First-principles data

According to r2SCAN+rVV10, tetragonal LaF (lanthanum monofluoride) (space group I4_1/amd) has a formation energy of -2.96 eV per atom. At the r2SCAN+rVV10 level, orthorhombic AgAsSe3 (space group Pca2_1) shows a volume of 25.8 Å³ per atom. At the r2SCAN+U level, Fe3InO6 (space group Cm) shows a theoretical band gap of 2.09 eV. At the r2SCAN level, Ga5Ge3 (space group P-43m) shows a density of 4.91 g/cm³, an energy above competing phases of 176 meV/atom, a cohesive energy of 3.05 eV/atom and a states at Fermi level of 0.33 per eV per atom. According to r2SCAN+rVV10, tetragonal LaSnTaO6 (space group P4/mmm) has a theoretical band gap of 2.50 eV. According to r2SCAN+U+rVV10, monoclinic NiSbO(PO4) (space group C2/c) has a magnetic moment of 0.00 μB per atom. At the r2SCAN+rVV10 level, triclinic CuAlSnF7 (space group P1) shows a density of 4.70 g/cm³, an energy above competing phases of 66 meV/atom, a cohesive energy of 4.60 eV/atom and a states at Fermi level of 0.05 per eV per atom. According to r2SCAN+rVV10, orthorhombic BeAl2Sn2N4 (space group Pmn2_1) has a theoretical band gap of 0.00 eV. According to PET-OMat, harmonic, on a structure that the potential relaxed and DFT didn't, Na2TcPb (space group P-6m2) has a lowest optical phonon at Γ (negative if imaginary) by a learned potential of 4 cm⁻¹, a highest phonon at Γ without the LO shift by a learned potential of 249 cm⁻¹, a lowest phonon among the waves that double the cell (negative if imaginary) by a learned potential of 2 cm⁻¹, a most imaginary phonon (negative, or 0 if there is none) by a learned potential of 0 cm⁻¹, a top of the phonon spectrum by a learned potential of 249 cm⁻¹ and a mean phonon frequency by a learned potential of 110 cm⁻¹. According to r2SCAN+U+rVV10, monoclinic La2CoSnO6 (space group P2_1/c) has a density of 7.04 g/cm³. At the HSE06 level, tetragonal La4CuMn3P3O4Te (space group P4/nmm) shows a theoretical band gap of 0.85 eV. At the PBE0 level, Li2BaCl4 (space group I422) shows a theoretical least direct gap of 7.36 eV, a density of 2.76 g/cm³ and an energy above competing phases of 56 meV/atom.